DFT results

DFT-r2SCAN run on Hf3Mg5 (space group P4/mmm, #123) finished: density of states within about 0.4 eV of the Fermi level = 0.623 states/eV per atom
DFT-HSE06 run on Ni2B (space group Pnma, #62) finished: density of states within about 0.4 eV of the Fermi level = 0.376 states/eV per atom
r2SCAN+SOC run on V2MoRu (space group P4/mmm) finished: density of states within about 0.4 eV of the Fermi level = 0.612 states/eV per atom
BLYP run on Cu3Hf5 (space group P4/mmm, #123) finished: density of states within about 0.4 eV of the Fermi level = 0.757 states/eV per atom
DFT-r2SCAN run on Pt3YAs (space group I4mm, #107), Ni on the Pt site (8-fold site), 1 in 15 finished: density of states within about 0.4 eV of the Fermi level = 0.443 states/eV per atom
HSEsol run on V2Ti2Ta3C7 (space group R-3m, #166), Ge on the C site (next to 3 Ta and 3 Ti), 14.3% Ge finished: density of states within about 0.4 eV of the Fermi level = 0.318 states/eV per atom
DFT-r2SCAN run on TaCs2I6 (space group Fm-3m, #225) finished: density of states within about 0.4 eV of the Fermi level = 0.773 states/eV per atom
rev-vdW-DF2 run on AlPd3Sc2 (space group P-3m1, #164) finished: density of states within about 0.4 eV of the Fermi level = 0.579 states/eV per atom
r2SCAN+SOC run on AgNiCa2C (space group P4/mmm, #123), N on the C site, 1 in 6 finished: density of states within about 0.4 eV of the Fermi level = 0.380 states/eV per atom
MVS run on Cu3Au-type SnNi3, Ir on the Ni site, 16.7% Ir finished: density of states within about 0.4 eV of the Fermi level = 0.947 states/eV per atom
r2SCAN+D3(BJ) run on V2TiMoS8 (space group Pmm2), neutral Mo-on-V antisite (site 1 of 2), 24-atom cell finished: density of states within about 0.4 eV of the Fermi level = 0.353 states/eV per atom, spin polarisation near the Fermi level = -3.78 %, net spin moment of the cell = 4.171 μB, largest spin moment on one atom = 0.999 μB
DFT-PBEsol run on Zr2InN (space group P63/mmc), S substituting for N, 1 in 8 finished: density of states within about 0.4 eV of the Fermi level = 0.413 states/eV per atom
BEEF-vdW run on SnAu2Ba (space group P63/mmc, #194), Pb on the Sn site, 1 in 8 finished: density of states within about 0.4 eV of the Fermi level = 0.502 states/eV per atom
DFT-HSE06 run on CuInTe2 (space group R3m), neutral Te vacancy (next to 3 Cu and 1 In), 28-atom cell finished: density of states within about 0.4 eV of the Fermi level = 0.024 states/eV per atom
DFT-PBEsol run on Pt3PdSe8 (space group R-3, #148) finished: density of states within about 0.4 eV of the Fermi level = 0.586 states/eV per atom, Poisson's ratio (Hill average) = 0.371, longitudinal speed of sound in a polycrystal = 4.215 km/s, transverse speed of sound in a polycrystal = 1.906 km/s, elastic Debye temperature = 238.7 K
r2SCAN+rVV10 run on Ga2CoIr2CrTi2 (space group P-4m2, #115), vanadium on the Cr site, 1 in 4 finished: density of states within about 0.4 eV of the Fermi level = 0.421 states/eV per atom, spin polarisation near the Fermi level = -1.18 %, net spin moment of the cell = 16.67 μB, largest spin moment on one atom = 2.923 μB